DFT results

| Compound | Symmetry | Functional | Remark | Static dielectric constant |
|---|---|---|---|---|
| PrS6Y3 | P21/m | r2SCAN meta-GGA | - | 15 |
| BiCrF6 | R-3 | r2SCAN+U and HSE06 | - | 9 |
| Cl2O6Pb2PdSe2 | P21/c | r2SCAN meta-GGA | - | 14 |
| Al2Ca5N8Si2 | Pbcn | r2SCAN meta-GGA | - | 16 |
| tetragonal OSZr | - | r2SCAN meta-GGA | - | 22 |
| MnSc2TeO8 | Cmmm | r2SCAN+U and HSE06 | - | 17 |
| F3KOTe | P42/n | r2SCAN meta-GGA | - | 9 |
| Mg2Zn3SeS4 | I-4m2 | r2SCAN meta-GGA | - | 8 |
| Mn2CrO5 | P2/c | r2SCAN+U and HSE06 | - | 14 |
| LaO6PtSb | P312 | r2SCAN meta-GGA | - | 13 |
| Ag3TaS4 | P-43m | r2SCAN and r2SCAN+rVV10 | - | 5 |
| O9Rb2Ti4 | C2/m | r2SCAN meta-GGA | - | 19 |
| F6Ge2Sr | C2/m | r2SCAN and r2SCAN+rVV10 | - | 7 |
| double perovskite CaMnO6Ti2 | P42mc | r2SCAN+U and HSE06 | - | 77 |
| Ca2InO6Ru | C2/m | r2SCAN and HSE06 | - | 26 |
| NiO8V3 | P1 | r2SCAN+U and HSE06 | - | 27 |
| Ca2CuF6 | Cmce | r2SCAN and HSE06 | - | 7 |
| ordered CdTe0.75Se0.25 | Pmm2 | r2SCAN and r2SCAN+rVV10 | - | 10 |
| Mg2MnO4 | P4122 | r2SCAN+U and HSE06 | - | 9 |
| MgO3Zn2 | Cc | r2SCAN meta-GGA | - | 8 |
| F6NbV | P-1 | r2SCAN+U and HSE06 | - | 5 |
| Cu3O6V | Cmc21 | r2SCAN and HSE06 | - | 11 |
| Ca2F8Zr | I-42m | r2SCAN meta-GGA | has imaginary modes | 12 |
| Tl2B2Se7 | C2/c | r2SCAN and r2SCAN+rVV10 | - | 13 |